Calculated properties

orthorhombic GaZnHfMg (Pmmm), +2.25% biaxial strain in the (010) plane | MACE-MPA-0 (machine-learned potential) | mean atomic volume: 18.2 Å³/atom
C2Ge7Si3 (P3m1) | PET-OMat-S (machine-learned potential) | Voigt–Reuss–Hill shear modulus: 49.35 GPa | Young's modulus (Voigt–Reuss–Hill average): 122.4 GPa | elastic tensor component C11: 133.4 GPa | elastic tensor component C12: 46.51 GPa | elastic tensor component C13: 37.83 GPa | elastic tensor component C33: 205.6 GPa